First-principles data

crystal; system; method; remark; result
a-SiO2 on monolayer MoS2; "S vacancy (charge +1; spin moment 1 μB; 1.5 Å into the monolayer MoS2 from the interface; nearest its centre are S at 1.0 Å, Mo at 2.3 Å and S at 2.3 Å) in a stack"; PBEsol on HSE06+D3(BJ) geometries; "atoms' shifts narrowly missed their lab check; one small model of the interface; includes a wider rearrangement of the stack; atoms move off their sites"; "defect-induced Mo 3d core-level binding energy shift (initial-state approximation, single atom at 4.4 Å from the defect centre, higher-valued of 2 groups there) 0.28 eV; initial-state contribution to the defect-induced S 2p binding-energy shift of an atom 4.5 Å from the defect's center 0.38 eV; initial-state contribution to the defect-induced S 2p binding-energy shift of an atom 4.6 Å from the defect's center 0.19 eV"
amorphous SiO2 film with Mo(110) top and bottom electrodes and 1.8 × 10¹⁴ cm⁻² of extra oxygen; "interstitial F (1.7 Å into the amorphous SiO2 from the electrode's outer plane; nearest its centre are F at 0.0 Å, Mo at 2.1 Å and Mo at 2.1 Å) in a stack"; PBEsol on r²SCAN geometries; "atoms' shifts narrowly missed their lab check; one small model of the interface; the stack has a lower, rebuilt form"; initial-state contribution to the defect-induced Mo 3d binding-energy shift of an atom 4.0 Å from the defect's center 0.02 eV